DFT results

With PBE, we obtain for SrCu2O3 (space group Cmmm) (-3% biaxial strain in the (001) plane, other dimensions held) a density of states within about 0.2 eV of the Fermi level of 0.300 states/eV per atom and an energy relative to the unstrained cell of 36.54 meV/atom.